[BEEF-vdW] CoAl3(0001) surface (P6_3/mmc, hexagonal), 3.7 Å thin film: density of states N(E) averaged over approximately EF ± 0.2 eV = 0.857 states/eV per atom, spin polarisation in the vicinity of the Fermi level = 62.37 %, largest single-site spin moment (m_max) = 0.449 μ_B
[HLE17] NbCl2I2 (Immm), neutral I vacancy (site 2 of 2), 40-atom cell: theoretical largest Eg near the Fermi energy = 0.905 eV, theoretical E_LUMO − E_HOMO = 0.000 eV
[DD-r2SCANH] In2Ga4N5As (P3, trigonal): theoretical largest Eg near the Fermi energy = 1.943 eV, theoretical E_LUMO − E_HOMO = 1.943 eV
[r2SCAN] InZnVF6 (P312, trigonal): enthalpy of formation = -2.7 eV atom⁻¹
[HSE06] Cu4In3Sn (Pmm2, orthorhombic), Ga incorporated on the In sublattice (site 2 of 3), 1 of 12 replaced: density of states N(E) averaged over approximately EF ± 0.4 eV = 0.255 states/eV per atom
[HSE06] RuCuAl4, (100) slab, around 12 angstroms thick, outermost aluminum swapped out for indium: work function φ = 4.0 eV
[r2SCAN] Sr4AuN2I (R-3m, rhombohedral), neutral vacancy on the Au sublattice, relative to the pure elements, supercell of 32 atoms: formation enthalpy = 0.9 eV
[LDA] CoNi2Sn4(001) surface (C2/m, monoclinic), 10.0 Å thin film: work function φ = 4.3 eV
[TASK] sodium peroxide(110) surface (Cmce, orthorhombic), 4.3 Å thin film: ionization potential = 2.8 eV
[HSE06] In3Ga4AlAs8 (Pm, monoclinic): volume = 25 Å³/atom
[WC] Ti5Nb3C4 (Cm, monoclinic), neutral vacancy on the Ti sublattice (site 3 of 4), simulation box of 24 atoms: density of states N(E) averaged over approximately EF ± 0.4 eV = 0.586 states/eV per atom
[HSE06] AlVO4 (C2/m), Ge substituting for V, 1 in 6 (remark: doubtful: it includes the strain energy of another functional's geometry): substitutional energy = 5.0 eV
[r2SCAN] FeRhNi6 (P-6m2, hexagonal): cell length a = 5.033 Å, lattice parameter c = 4.088 Å
[LDA] Ti3TaMn2, (101) slab, slab thickness of about 11 Å, surface indexed in the ordered cell: work function φ = 3.5 eV
[r2SCAN+D3(BJ)-ATM] Ca5Pd2 (C2/c, monoclinic): volume = 29 Å³/atom
[SevenNet-0 (machine-learned potential)] RuRhPt2Co2Al6 (I4mm, tetragonal): shear modulus (VRH average) = 42.57 GPa, E_VRH = 118.8 GPa, frequency of the highest optical mode at Γ in the computed cell = 353.2 cm⁻¹, ΔH_mix relative to RuPtCoAl3 (P4mm) and RhPtCoAl3 (P4mm) = -4.244 meV per atom, Poisson's ratio from the Hill-averaged bulk and shear moduli = 0.396, vL (polycrystal) = 5.201 km/s